Calculations on ScZr2Co (001) (Pnma, orthorhombic) (thickness t = 8.5 Å) with GGA-PBEsol yield a work function of 3.90 eV.
With HSE, we obtain for the (10-11) surface of Ni6Ga8Al (R-3) (11.1 Å film) a work function of 4.55 eV.
With rev-vdW-DF2, we obtain for a two-dimensional structure of HfZrTaS6 (Cm, monoclinic) (1L nanosheet) (remark: doubtful) a work function of 5.46 eV.
Calculations on the (101) surface of Sc5Ru4Rh (P4/mmm) (9.3 Å film) with optB86b-vdW yield a work function of 3.78 eV.
Calculations on Ta (0001) (P6_3/mmc, hexagonal) (thickness t = 13.7 Å) with r2SCAN+D3(BJ)+SOC yield a work function of 3.29 eV. Experimentally, Ta (Im-3m) has a work function of 4.2 eV (average value).
Calculations on NiAu4Sn10 (0001) (R-3m, rhombohedral) (thickness t = 19.9 Å) with WC yield a work function of 3.95 eV.
With HSE, we obtain for Bi2AsS (11-20) (R-3m, rhombohedral) (thickness t = 8.0 Å) a work function of 4.04 eV.
Calculations on IrCu3 (11-20) (R-3m, rhombohedral) (thickness t = 7.8 Å) with HSE yield a work function of 4.39 eV.